DFT results

DFT (LDA) run on GeSbTa (P4/nmm), (100) slab, 9.3 Å film finished: density of states within about 0.2 eV of the Fermi energy = 0.613 states/eV per atom